We ran DFT-PBE on scheelite-type sodium periodate and found that its density is 3.91 g cm⁻³, its energy above the convex hull of competing phases is 127 meV atom⁻¹ and its E_coh per atom is 3.08 eV/atom. Experiment gives NaIO4 (I41/a) a density of 4174 kg/m³ (tetragonal, 298 K).
When sodium sulphate (Fd-3m, cubic) is calculated with DFT-r2SCAN, the density is 3.01 g cm⁻³, the energy above the convex hull of competing phases is 100 meV atom⁻¹ and the E_coh per atom is 4.22 eV/atom. Experimentally, Na2SO4 (Fddd) has a density of 2.69 g/cm³ (288 to 298 K) and a cohesive energy of 2877.2 kJ/mol, or 4.26 eV per atom (298 K).